When a free-standing HfO2 slab (parent phase: polar orthorhombic Pca21, orientation: (001), cation layers: 6) (c as the polar axis, (1×2) cell, adsorbates: 2 OH⁻ (positive face) and 2 H⁺ (negative face), defects per 52 Å² cell: 2 Dy_Hf and 1 V_O, dopant site: outermost cation layer at the negative polar face) is calculated with r2SCAN+rVV10 (remark: not checked against measurements), the average bond-vector distortion on doping, cation layer 1 counted from the P⁺ face is 0.00 angstrom, the average bond-vector distortion on doping, cation layer 2 counted from the P⁺ face is 0.01 angstrom, the average bond-vector distortion on doping, cation layer 3 counted from the P⁺ face is 0.02 angstrom, the average bond-vector distortion on doping, cation layer 4 counted from the P⁺ face is 0.06 angstrom, the average bond-vector distortion on doping, cation layer 5 counted from the P⁺ face is 0.25 angstrom and the average bond-vector distortion on doping, cation layer 6 counted from the P⁺ face is 0.52 angstrom.
We ran r2SCAN+rVV10 on a free-standing HfO2 slab (parent phase: tetragonal P42/nmc, orientation: (101), cation layers: 6) (In in the cation layer nearest the surface, 2 In-for-Hf substitution and 1 missing O per 45 Å² cell, nothing adsorbed, axes of the 3.6 × 3.6 × 5.2 Å cell) (remark: not checked against measurements; includes the doped film's leaving its phase) and found that its average change in bond vectors upon doping, cation layer 1 counted from the surface near the dopants is 0.51 angstrom, its average change in bond vectors upon doping, cation layer 2 counted from the surface near the dopants is 0.51 angstrom, its average change in bond vectors upon doping, cation layer 3 counted from the surface near the dopants is 0.50 angstrom, its average change in bond vectors upon doping, cation layer 4 counted from the surface near the dopants is 0.49 angstrom, its average change in bond vectors upon doping, cation layer 5 counted from the surface near the dopants is 0.50 angstrom and its average change in bond vectors upon doping, cation layer 6 counted from the surface near the dopants is 0.48 angstrom.
When a free-standing ZrO2 slab (parent phase: tetragonal P42/nmc, orientation: (101), cation layers: 6) (indexed on a 3.6 × 3.6 × 5.2 Å cell, with 2 H2O taken up on each face, doped with 1 Ti for Zr per 45 Å² cell, dopants in the middle layers) is calculated with r2SCAN+rVV10 (remark: not checked against measurements), the average change in bond vectors upon doping, cation layer 1 counted inward from the surface, mean over both sides is 0.01 angstrom, the average change in bond vectors upon doping, cation layer 2 counted inward from the surface, mean over both sides is 0.06 angstrom and the average change in bond vectors upon doping, cation layer 3 counted inward from the surface, mean over both sides is 0.12 angstrom.
When an unsupported 6-cation-layer ZrO2 (001) slab cleaved from the monoclinic P21/c phase (2×1 surface cell, unpassivated surfaces, 2 Gd_Zr and 1 V_O per 54 Å² supercell, dopants in the central layers of the slab) is calculated with r2SCAN+rVV10 (remark: not checked against measurements; includes the doped film's leaving its phase), the average change in bond vectors upon doping, cation layer 1 counted inward from the surface, mean over both sides is 0.21 angstrom, the average change in bond vectors upon doping, cation layer 2 counted inward from the surface, mean over both sides is 0.38 angstrom and the average change in bond vectors upon doping, cation layer 3 counted inward from the surface, mean over both sides is 0.66 angstrom.
When a freestanding anatase (I41/amd) TiO2 (101) slab with 6 cation layers (2×1 cell, bare, doped with 2 N for O and 1 O vacancy per 39 Å² cell, dopants in the outermost cation layer) is calculated with r2SCAN+rVV10 (remark: not checked against measurements), the average change in bond vectors upon doping, cation layer 1 counted from the surface near the dopants is 0.41 angstrom, the average change in bond vectors upon doping, cation layer 2 counted from the surface near the dopants is 0.13 angstrom, the average change in bond vectors upon doping, cation layer 3 counted from the surface near the dopants is 0.05 angstrom, the average change in bond vectors upon doping, cation layer 4 counted from the surface near the dopants is 0.02 angstrom, the average change in bond vectors upon doping, cation layer 5 counted from the surface near the dopants is 0.01 angstrom and the average change in bond vectors upon doping, cation layer 6 counted from the surface near the dopants is 0.01 angstrom.
When an unsupported 6-cation-layer HfO2 (-111) slab cleaved from the monoclinic P21/c phase (with 2 H2O taken up on each face, doped with 1 Si for Hf per 44 Å² cell, dopants in the second cation layer) is calculated with r2SCAN+rVV10 (remark: not checked against measurements), the average change in bond vectors upon doping, cation layer 1 counted from the surface near the dopants is 0.31 angstrom, the average change in bond vectors upon doping, cation layer 2 counted from the surface near the dopants is 0.63 angstrom, the average change in bond vectors upon doping, cation layer 3 counted from the surface near the dopants is 0.14 angstrom, the average change in bond vectors upon doping, cation layer 4 counted from the surface near the dopants is 0.06 angstrom, the average change in bond vectors upon doping, cation layer 5 counted from the surface near the dopants is 0.02 angstrom and the average change in bond vectors upon doping, cation layer 6 counted from the surface near the dopants is 0.01 angstrom.
When a free-standing ZrO2 slab (parent phase: polar orthorhombic Pca21, orientation: (111), cation layers: 6) (c as the polar axis, per 1×2 cell of area 92 Å²: 2 Y replacing Zr in the innermost layers, 1 O missing, negative surface decorated with 2 H⁺ and positive surface with as many OH⁻) is calculated with r2SCAN+rVV10 (remark: not checked against measurements), the average bond-vector distortion on doping, cation layer 1 counted from the P⁺ face is 0.18 angstrom, the average bond-vector distortion on doping, cation layer 2 counted from the P⁺ face is 0.18 angstrom, the average bond-vector distortion on doping, cation layer 3 counted from the P⁺ face is 0.25 angstrom, the average bond-vector distortion on doping, cation layer 4 counted from the P⁺ face is 0.08 angstrom, the average bond-vector distortion on doping, cation layer 5 counted from the P⁺ face is 0.02 angstrom and the average bond-vector distortion on doping, cation layer 6 counted from the P⁺ face is 0.01 angstrom.
We ran r2SCAN+rVV10 on an unsupported 6-cation-layer HfO2 (-111) slab cleaved from the monoclinic P21/c phase (2×1 cell, bare, 2 Y and 1 V_O per 87 Å² cell with Y substituted for Hf, dopants in the outermost cation layer) (remark: not checked against measurements) and found that its average change in bond vectors upon doping, cation layer 1 counted from the surface near the dopants is 0.27 angstrom, its average change in bond vectors upon doping, cation layer 2 counted from the surface near the dopants is 0.06 angstrom, its average change in bond vectors upon doping, cation layer 3 counted from the surface near the dopants is 0.02 angstrom, its average change in bond vectors upon doping, cation layer 4 counted from the surface near the dopants is 0.01 angstrom, its average change in bond vectors upon doping, cation layer 5 counted from the surface near the dopants is 0.01 angstrom and its average change in bond vectors upon doping, cation layer 6 counted from the surface near the dopants is 0.01 angstrom.
We ran r2SCAN+rVV10 on a free-standing HfO2 slab (parent phase: polar orthorhombic Pca21, orientation: (100), cation layers: 6) (c-axis polarization, clean 1×2 cell, 2 substitutional Nd on Hf and 1 O vacancy per 51 Å² cell, dopants at mid-thickness) (remark: not checked against measurements; the doped film is only metastable) and found that its average change in bond vectors upon doping, cation layer 1 counted inward from the surface, mean over both sides is 0.21 angstrom, its average change in bond vectors upon doping, cation layer 2 counted inward from the surface, mean over both sides is 0.26 angstrom and its average change in bond vectors upon doping, cation layer 3 counted inward from the surface, mean over both sides is 0.26 angstrom.
When a free-standing HfO2 slab (parent phase: polar orthorhombic Pca21, orientation: (100), cation layers: 6) (c-polar, 1×2 surface cell (51 Å²), clean faces, 1 La_Hf + 1 F_O, both at the second cation layer) is calculated with r2SCAN+rVV10 (remark: not checked against measurements), the average change in bond vectors upon doping, cation layer 1 counted from the surface near the dopants is 0.23 angstrom, the average change in bond vectors upon doping, cation layer 2 counted from the surface near the dopants is 0.27 angstrom, the average change in bond vectors upon doping, cation layer 3 counted from the surface near the dopants is 0.08 angstrom, the average change in bond vectors upon doping, cation layer 4 counted from the surface near the dopants is 0.02 angstrom, the average change in bond vectors upon doping, cation layer 5 counted from the surface near the dopants is 0.01 angstrom and the average change in bond vectors upon doping, cation layer 6 counted from the surface near the dopants is 0.00 angstrom.
We ran r2SCAN+rVV10 on a free-standing (-111) film of 6 cation layers cut from monoclinic (P21/c) Hf0.5Zr0.5O2 (Hf and Zr in alternate planes, bare, doped with 1 Ti for Hf per 44 Å² cell, dopants in the outermost cation layer) (remark: not checked against measurements) and found that its average change in bond vectors upon doping, cation layer 1 counted from the surface near the dopants is 0.15 angstrom, its average change in bond vectors upon doping, cation layer 2 counted from the surface near the dopants is 0.03 angstrom, its average change in bond vectors upon doping, cation layer 3 counted from the surface near the dopants is 0.01 angstrom, its average change in bond vectors upon doping, cation layer 4 counted from the surface near the dopants is 0.00 angstrom, its average change in bond vectors upon doping, cation layer 5 counted from the surface near the dopants is 0.00 angstrom and its average change in bond vectors upon doping, cation layer 6 counted from the surface near the dopants is 0.00 angstrom.
When a free-standing (101) film of 6 cation layers cut from tetragonal (P42/nmc) HfO2 (indexed on a 3.6 × 3.6 × 5.2 Å cell, bare, doped with 1 Be for Hf and 1 O vacancy per 45 Å² cell, dopants in the outermost cation layer) is calculated with r2SCAN+rVV10 (remark: not checked against measurements; the doped film is only metastable), the average change in bond vectors upon doping, cation layer 1 counted from the surface near the dopants is 0.75 angstrom, the average change in bond vectors upon doping, cation layer 2 counted from the surface near the dopants is 0.23 angstrom, the average change in bond vectors upon doping, cation layer 3 counted from the surface near the dopants is 0.06 angstrom, the average change in bond vectors upon doping, cation layer 4 counted from the surface near the dopants is 0.02 angstrom, the average change in bond vectors upon doping, cation layer 5 counted from the surface near the dopants is 0.01 angstrom and the average change in bond vectors upon doping, cation layer 6 counted from the surface near the dopants is 0.01 angstrom.
We ran r2SCAN+rVV10 on a free-standing ZrO2 slab (parent phase: polar orthorhombic Pca21, orientation: (111), cation layers: 6) (polar axis c, with 1 × (OH⁻ added on the positive face and H⁺ added on the negative face), doped with 1 Ge for Zr per 46 Å² cell, dopants in the outermost cation layer at the polarization's negative face) (remark: not checked against measurements; includes a lasting rearrangement of the host) and found that its average bond-vector distortion on doping, cation layer 1 counted from the P⁺ face is 0.00 angstrom, its average bond-vector distortion on doping, cation layer 2 counted from the P⁺ face is 0.01 angstrom, its average bond-vector distortion on doping, cation layer 3 counted from the P⁺ face is 0.01 angstrom, its average bond-vector distortion on doping, cation layer 4 counted from the P⁺ face is 0.03 angstrom, its average bond-vector distortion on doping, cation layer 5 counted from the P⁺ face is 0.14 angstrom and its average bond-vector distortion on doping, cation layer 6 counted from the P⁺ face is 0.45 angstrom.